DFT results

- the gas-phase dissociative ionization e⁻ + Ru(allyl)(CO) → Ru(CO)⁺ + allyl + 2 e⁻: B2GP-PLYP-D3(BJ)//ωB97X-D3(BJ) (remark: not checked against measurements) reaction threshold energy from thermochemistry at 0 K 10.70 eV
- α-quartz SiO2 (P3221), Hf on Si's site next to N on O's site, charge +2, C1 symmetry, atom: the defect's N, with 1 O, 1 Si and 1 Hf as neighbours: r2SCAN meta-GGA single-atom spring constant k_max along the stiffest direction with all other atoms clamped 56.1 eV/Å², middle eigenvalue of the on-site force-constant matrix with all other atoms held fixed 20.9 eV/Å², on-site force constant along the softest direction (all other atoms fixed) 6.53 eV/Å²
- amorphous In2O3 (a-In2O3), In atom (neighbours O at 2.10, 2.25, 2.25, 2.26, 2.27 and 2.28 Å; nearest metal In at 3.19 Å), defect-free, quenched sample 3: HSE06 ΔSCF on r²SCAN geometries (remark: not checked against measurements; a learned potential made the glass) In 3d core-level shift (CLS) from the mean In binding energy in the pristine film 0.16 eV
- reactant complex for gas-phase abstraction from WOCl4 by CH3 to give WOCl3 and CH3Cl, doublet: r²SCAN-D4//ωB97X-D3(BJ) (remark: not checked against measurements; strong spin-orbit coupling is left out) relative enthalpy at 298 K (vs. separated reactants) -19.3 kJ mol⁻¹
- Si22C22O33H66 model of organosilicate glass (SiCOH) with a methyl-to-silicon ratio of 1, reaction Si-O + NH3 → Si-NH2 + H-O of one molecule with one Si-O bond, at one 1.62 Å bond picked as typical, with the attacked Si bonded to 3 O and 1 C, and the leaving O to 2 Si at an angle of 150° to the bond: r²SCAN on r²SCAN+rVV10 geometries (remark: the same calculation in r2SCAN+rVV10 missed its lab check on reaction energies; the glass is a bond-switching model) overall reaction energy from the free gas molecule and guest-free glass to the product (negative if downhill) 0.51 eV
- the reaction CH2NH2* → CHNH2* + H* on Al/Rh-terminated RhAl(110): RPBE//rev-vdW-DF2 (remark: not checked against measurements) reaction energy E_rxn, non-interacting separate adsorbates 0.01 eV
- gaseous Mo(EtCp)(CO)2(NO), name: dicarbonyl(ethylcyclopentadienyl)(nitrosyl)molybdenum: ωB97X-D3(BJ) length of the shortest bond between central Mo and ligand C 1.989 angstrom, max. central atom-ligand distance d(Mo-C) 2.360 angstrom, distance between Mo and N 1.791 angstrom, C–Mo–C angle 89 deg, smallest C-Mo-EtCp angle 120 degrees, largest C-Mo-EtCp angle 122 degrees
- the gas-phase dissociative ionization e⁻ + PH(NH2) → P(NH2)⁺ + H + 2 e⁻: PBE0-D3(BJ)//ωB97X-D3(BJ) (remark: not checked against measurements; a structure keeps a stray imaginary mode) reaction threshold energy from thermochemistry at 0 K 10.73 eV
- isolated system of one neutral cobalt atom and one neutral platinum atom, lowest electronic state found, relative to the separate atoms: scalar-relativistic CCSD(T) (remark: not checked against measurements) potential energy of interaction with the atoms 0.35 Å apart 7508.4 eV, potential energy of interaction with the atoms 0.9 Å apart 247.3 eV
- Si(100)-(2×1), with one H on each dimer atom, surface Si atom (bonded to 3 Si, and to N of the adsorbate; 1.2 Å below the adsorbate-free surface's top heavy atom) beside reacted NF3 (split into FN (on Si) and 2 × F (on Si)), coverage 0.85 per nm²: r²SCAN on r²SCAN+rVV10 geometries (remark: other products may be lower) Si Bader charge (ground state) 0.69 e, Bader charge on core-ionised Si, counting the hole's positive charge -0.40 e
- a-InGaZnO (In:Ga:Zn = 2:2:1), O atom (bonded to 3 Ga at 1.82 to 1.91 Å), defect-free, quenched sample 2: r2SCAN meta-GGA (remark: such values missed their lab check; a learned potential made the glass) nuclear quadrupole coupling constant C_Q of ¹⁷O 5.90 MHz, quadrupolar asymmetry parameter η_Q 0.51
- F⁻ attack on SiHF2-H in water with cleavage of the Si–H bond, 3 further explicit waters, etchant at 1 mol/L, associative path: ωB97M-V/C-PCM//B3LYP-D4 (remark: this method missed its lab check; the change with temperature is unreliable) log10 of the per-bond transition state theory rate in s⁻¹ at 80 °C in 1 M etchant -1.9